DFT results

Within detailed balance with unit sticking on optB88-vdW//rev-vdW-DF2, CH3Cl on Mo(110) (remark: the same calculation in rev-vdW-DF2 missed its lab check on binding energies) is found to have a log10(k_d/s⁻¹) for desorption at 200 °C of 8.4, a log10(k_d/s⁻¹) for desorption at 300 °C of 9.6 and a log10(k_d/s⁻¹) for desorption at 400 °C of 10.3.

CH3CCH on Ru(0001) was studied in detailed balance with unit sticking on RPBE//rev-vdW-DF2 (remark: the same calculation in rev-vdW-DF2 missed its lab check on binding energies), where its log10(k_d/s⁻¹) for desorption at 200 °C equals -5.0, its log10(k_d/s⁻¹) for desorption at 300 °C equals -1.2 and its log10(k_d/s⁻¹) for desorption at 400 °C equals 1.5.